DFT results

## Na2CrH5 in No. 62
r2SCAN results
effective mass of electrons along the crystallographic b axis: 2.0 m_e
electron m* (∥ a): 2.4 m_e
effective electron mass in the c direction: 4.2 m_e

## Hf2Ni2InSb in No. 122
r2SCAN results
electron effective mass in the ab plane: 0.54 m_e
effective electron mass in the c direction: 0.61 m_e